First-principles data

compound & system & theory & remark & Et − Ev (0/-1), Si0.25Ge0.75 [eV] & Et − Ev (0/-2), Si0.25Ge0.75 [eV] \\
\hline
a Ge dangling bond (backed by two Si and one Ge) with N in place of the Ge near the interface of SiO2 on relaxed Si0.25Ge0.75(001) & 0.9 Å into the Si0.25Ge0.75 from interface 1 & hybrid DFT (HSE06) & one site in one model; one charge is only metastable; this method missed its lab check & 0.90 & 0.86 \\